{"compound": "Y₂PtZn₅", "space_group": "P2₁/m", "system": "neutral zinc-site vacancy (VZn) (7-fold site), 32 atoms/cell", "method": "SOGGA11", "DOS within ~0.4 eV of EF [states/eV per atom]": 0.522}
{"compound": "HfTa2TiSi2", "space_group": "Pmc21", "method": "r²SCAN+SOC", "DOS within ~0.4 eV of EF [states/eV per atom]": 0.530, "mixing energy relative to TaTiSi and HfTaSi in the P4/mbm structure [meV per atom]": 3.080}
{"compound": "ZrNbMn4", "space_group": "P-3m1", "method": "MS1", "remark": "doubtful: the cells may be in different spin or electronic states, so their differences needn't come from the stated change", "DOS within ~0.4 eV of EF [states/eV per atom]": 1.011}
{"compound": "Co₂AgAl₃", "space_group": "P4/mmm", "system": "neutral aluminum-site vacancy (VAl) (8-fold site), 24 atoms/cell", "method": "LDA", "DOS within ~0.4 eV of EF [states/eV per atom]": 0.432}
{"compound": "MgScRh₄", "space_group": "F4̄3m", "system": "neutral scandium-site vacancy (VSc), 24 atoms/cell", "method": "v2-sregTM", "DOS within ~0.4 eV of EF [states/eV per atom]": 0.904}
{"compound": "ScCu₉In₂", "space_group": "C2/m", "system": "neutral copper-site vacancy (VCu) (site 3 of 3), 36 atoms/cell", "method": "HSE06", "DOS within ~0.4 eV of EF [states/eV per atom]": 0.390}
{"compound": "Pd8Zn2Se", "space_group": "P4/mmm", "method": "HSE06", "DOS within ~0.4 eV of EF [states/eV per atom]": 0.442}
{"compound": "SrCa₇", "space_group": "Fm3̄m", "method": "r²SCAN-L", "DOS within ~0.4 eV of EF [states/eV per atom]": 1.179}
{"compound": "Nb14B13S", "space_group": "C2", "method": "mBEEF", "DOS within ~0.4 eV of EF [states/eV per atom]": 0.306}
{"compound": "BaPdP", "space_group": "P2₁3", "system": "boron incorporated on the phosphorus sublattice (BP), sublattice concentration 1/16", "method": "HSE06", "DOS within ~0.4 eV of EF [states/eV per atom]": 0.340}
{"compound": "In3Ga3PSb5", "space_group": "Pmm2", "system": "neutral P-on-Sb antisite (site 1 of 3), 24-atom cell", "method": "TASK", "DOS within ~0.4 eV of EF [states/eV per atom]": 0.023}
{"compound": "Y₂GaSi₂", "space_group": "P4/mbm", "system": "neutral hydrogen at an interstitial site (Hᵢ), 30 atoms/cell", "method": "PBEsol", "DOS within ~0.4 eV of EF [states/eV per atom]": 0.366}
{"compound": "Ti₂Ni", "space_group": "I4/mcm", "method": "mBEEF", "DOS within ~0.4 eV of EF [states/eV per atom]": 1.458}
{"compound": "HfN", "space_group": "P63/mmc", "system": "C substituting for N, 1 in 16", "method": "PBEsol", "DOS within ~0.4 eV of EF [states/eV per atom]": 0.188}
{"compound": "CaLaPd₅P₂", "space_group": "P4/mmm", "system": "yttrium incorporated on the lanthanum sublattice (YLa), sublattice concentration 1/4", "method": "HSE06", "DOS within ~0.4 eV of EF [states/eV per atom]": 0.163}
{"compound": "TiNbWAl₉", "space_group": "Cm", "system": "neutral aluminum-site vacancy (VAl) (next to 8 Al, 3 Ti and 1 W), 36 atoms/cell", "method": "PBEsol", "DOS within ~0.4 eV of EF [states/eV per atom]": 0.326}
{"compound": "Sr₃Cu₂Ge₃", "space_group": "Cmcm", "system": "neutral germanium interstitial (Geᵢ), 32 atoms/cell", "method": "r2SCAN", "DOS within ~0.4 eV of EF [states/eV per atom]": 0.464}
{"compound": "Ba₂Ga₃Si", "space_group": "P6̄m2", "system": "neutral barium interstitial (Baᵢ), 24 atoms/cell", "method": "PBEsol+D3", "DOS within ~0.4 eV of EF [states/eV per atom]": 0.480}
{"compound": "YbMn₂Ge₂", "space_group": "I4/mmm", "system": "neutral ytterbium-site vacancy (VYb), 25 atoms/cell", "method": "AM05", "remark": "4f moments left out", "DOS within ~0.4 eV of EF [states/eV per atom]": 0.662, "spin polarization near the Fermi level [%]": -22.89, "M_tot per cell [μB]": 20.09, "max. atomic spin moment ms [μB]": 2.214}
{"compound": "Ca₂CoC₂N₂", "space_group": "C2/c", "method": "HSE06", "DOS within ~0.4 eV of EF [states/eV per atom]": 0.183}
{"compound": "Au₄InSn₅", "space_group": "C2/m", "system": "silver incorporated on the gold sublattice (AgAu) (next to 2 In and 4 Sn), sublattice concentration 1/20", "method": "HSE06", "DOS within ~0.4 eV of EF [states/eV per atom]": 0.331}
{"compound": "Sc₄Ru₃Si", "space_group": "P4/mmm", "method": "r²SCAN+D3(BJ)-ATM", "DOS within ~0.4 eV of EF [states/eV per atom]": 0.488}
{"compound": "PdPtGe", "space_group": "P31m", "method": "r2SCAN", "DOS within ~0.4 eV of EF [states/eV per atom]": 0.222}
{"compound": "MnCr₂TeO₈", "space_group": "Cmmm", "system": "neutral oxygen-site vacancy (VO) (next to 2 Cr and 1 Mn), 24 atoms/cell", "method": "HSE06", "remark": "not the ground state", "DOS within ~0.4 eV of EF [states/eV per atom]": 0.026, "spin polarization near the Fermi level [%]": -73.11, "M_tot per cell [μB]": 18, "max. atomic spin moment ms [μB]": 3.306}
{"compound": "LiBa₃Ta₂O₉", "space_group": "P3̄m1", "system": "neutral boron at an interstitial site (Bᵢ), 30 atoms/cell", "method": "LDA", "DOS within ~0.4 eV of EF [states/eV per atom]": 0.139}
{"compound": "Ta2AgCuAl2", "space_group": "Pm", "method": "HISS", "remark": "doubtful: the average over energy may be far from the value at the Fermi level itself, and can even change the other way", "DOS within ~0.4 eV of EF [states/eV per atom]": 0.373}
{"compound": "Si₅GeC₄", "space_group": "Imm2", "method": "LDA", "DOS within ~0.4 eV of EF [states/eV per atom]": 0.096, "mixing energy relative to Ge₃C₂ and Si₃C₂ in the Imm2 structure [meV per atom]": -75.60}
{"compound": "BaAu₂Bi₄", "space_group": "P4₂/mnm", "system": "magnesium incorporated on the bismuth sublattice (MgBi), x_Mg = 6.25%", "method": "r2SCAN", "DOS within ~0.4 eV of EF [states/eV per atom]": 0.385}
{"compound": "Sr₂TaNbO₆", "space_group": "P4/mmm", "system": "neutral oxygen-site vacancy (VO) (next to 1 Nb and 1 Ta), 30 atoms/cell", "method": "AM05", "DOS within ~0.4 eV of EF [states/eV per atom]": 0.249}
{"compound": "HfTi₉Ge₆", "space_group": "P312", "method": "SOGGA", "DOS within ~0.4 eV of EF [states/eV per atom]": 0.767}
{"compound": "orthorhombic SrCuO₂", "system": "scandium incorporated on the strontium sublattice (ScSr), sublattice concentration 1/8", "method": "r²SCAN+SOC", "DOS within ~0.4 eV of EF [states/eV per atom]": 0.219}
{"compound": "Y₃CoAl₃Si₂", "space_group": "P31m", "system": "neutral antisite cobalt on the aluminum sublattice (CoAl), 27 atoms/cell", "method": "PBEsol", "DOS within ~0.4 eV of EF [states/eV per atom]": 0.487, "spin polarization near the Fermi level [%]": -12.05, "M_tot per cell [μB]": 1.516, "max. atomic spin moment ms [μB]": 1.060}